DFT results

The etch step *Hf + *OH + HCl(g) → *Hf-Cl + H2O(g) (HCl turning OH into H2O) on amorphous HfO2 slab with an areal density of 6.7 OH per nm² (1.19 nm² surface cell) was studied in r²SCAN+rVV10 (remark: not checked against measurements; a better way to the gas may need less; one patch of a glass that a learned potential made), where its product desorption energy equals 1.22 eV. Within optB88-vdW//rev-vdW-DF2, the reaction Ru(CH2CHCHCH2)(PhEt)* → Ru(CH2CHCHCH2)* + PhEt* on Ru(0001) precovered with 1.3 PhEt per nm² (1.59 nm² cell, PhEt: ethylbenzene) (remark: the same calculation in rev-vdW-DF2 missed its lab check on clean surfaces' barriers; an adsorbate's ring lies on the surface, and has nearly left its metal; an earlier saddle may be higher) is found to have a transition-state energy relative to the adsorbed reactant of 0.05 eV. Within DFT-r2SCAN, the hafnium–oxygen complex (Hf_Y–O_i) in cubic O3Y2 (lowest-energy configuration for each charge state) (remark: not checked against measurements) is found to have a defect relaxation volume in charge state +1 at E_F = E_VBM of -0.3 Å^3, a relaxation volume at charge +1, Fermi level at the bottom of the conduction band of 4.0 Å^3, a min. slope of formation energy vs. (001) biaxial tensile strain across orientational variants of the defect, q = +1, E_F = VBM of -41 meV/%, a maximum dE_f/dε over defect orientations for biaxial tensile strain in the (001) plane, q = +1, E_F at the VBM of 40 meV/%, a lowest slope of formation energy vs. tensile strain among defect orientations, uniaxial stress along [110], charge +1, Fermi level at the valence band maximum of -62 meV/% and a max. dE_f/dε over orientations (uniaxial stress ∥ [110], tensile ε > 0, q = +1, E_F = E_VBM) of 46 meV/%. Within r²SCAN+rVV10, the (110) surface of orthorhombic Hf0.5Zr0.5O2 in space group Pbcn (No. 60) (in H2O at Δμ = -1.0 eV (reference: free H2O molecule at 0 K), lowest-γ termination found) (remark: not checked against measurements) is found to have a water coverage of 5.1 H2O per nm². rock salt AlN with In on 4.17% of the cation sites and Y on 4.17% of the cation sites (stress-free, one quasi-random Al44In2Y2N48 cell) was studied in r²SCAN+rVV10, where its effective coordination of N atoms equals 5.8 and its mean bond length of nitrogen atoms equals 2.046 Å. Within r²SCAN on r²SCAN+rVV10 geometries, a Cl atom (in Cl2HOV; bonded to V; one of 2 alike) of the adsorbed product of the step O-VCl3* + H2O + H2O → O-VCl2(OH)* + HCl + H2O (earlier: VCl4 binds at O-H and loses Cl as HCl) on OH-terminated α-cristobalite SiO2(101) bearing 4.9 single Si–OH groups per square nanometer (0.61 nm⁻² coverage) (remark: the product may have lower forms) is found to have a Bader charge on Cl in the ground state of -0.51 e, a net Bader charge of the core-ionized chlorine atom, core-hole charge included of 0.11 e, an increase in the adsorbate's Bader electron population with the core hole (an overestimate of the charge transfer) of 0.23 and a range of initial-state Cl 2p3/2 core-level shifts among like atoms (max − min) of 0.16 eV. An O atom (bonded to 3 Ga at 1.84 to 2.20 Å) in Ga2O3 in the amorphous state (sample 5, generated by quenching, no defect introduced) was studied in LAK on r²SCAN geometries (remark: such values missed their lab check; a learned potential made the glass), where its nuclear quadrupole coupling constant C_Q of ¹⁷O equals 4.39 MHz. A Ga atom (with a share of the trapped electrons; neighbours O at 1.88, 1.94, 1.96 and 2.11 Å; nearest metal Ga at 2.56 Å; 1.87 Å from the defect) at an O vacancy holding one H (charge -1; as H on metal; the missing O was bonded to 3 Ga; nearest metals Ga at 1.5 Å, Ga at 1.9 Å, Ga at 2.0 Å, Zn at 2.5 Å and Zn at 3.4 Å) in amorphous gallium zinc oxide with an atomic Ga:Zn ratio of 1:2 was studied in HSE06 on r²SCAN geometries (remark: such values missed their lab check; a learned potential made the glass; it may ionize in a larger cell; metals trap two of the electrons, and in HSE06 such forms are almost never as stable as charge +1), where its C_Q(⁷¹Ga) equals -14.7 MHz and its η_Q equals 0.84.